Simulation summary

| Compound | Space group | System | Functional | Remark | Result |
|---|---|---|---|---|---|
| Al2Ca | Fd-3m | rearranged defect that began as C on Ca's site | PBEsol | not checked against measurements; a host atom left its site as it relaxed | formation energy relative to that of C's most stable site (extreme Al-rich limit, where a native defect costs no energy) 0.42 eV; formation energy relative to that of C's most stable site (extreme Ca-rich limit, where a native defect costs no energy) 2.43 eV; formation energy relative to that of C's most stable site (chemical potentials midway between their two extremes) 1.43 eV |
| Rh2Si | Pnma | nearest-neighbor C_{i}–V_{Rh} pair, vacancy on the 4c Rh site whose nearest neighbor is Si at 2.39 Å | r2SCAN | not checked against measurements | formation energy relative to that of C's most stable site (extreme Rh-rich limit, where a native defect costs no energy) 3.33 eV; formation energy relative to that of C's most stable site (extreme Si-rich limit, where a native defect costs no energy) 0.35 eV; formation energy relative to that of C's most stable site (chemical potentials midway between their two extremes) 1.24 eV |
| Al3Zr | I4/mmm | nearest-neighbor C_{i}–V_{Al} pair, vacancy on the 4c Al site, D023 structure | RPBE | not checked against measurements | formation energy relative to that of C's most stable site (extreme Al-rich limit, where a native defect costs no energy) 1.49 eV; formation energy relative to that of C's most stable site (extreme Zr-rich limit, where a native defect costs no energy) 0.65 eV; formation energy relative to that of C's most stable site (chemical potentials midway between their two extremes) 1.05 eV |